DFT results

crystal & space group & theory & formation enthalpy [eV/atom] \\
\hline
Ca2YSbO6 & R3 & r²SCANh & -2.93 \\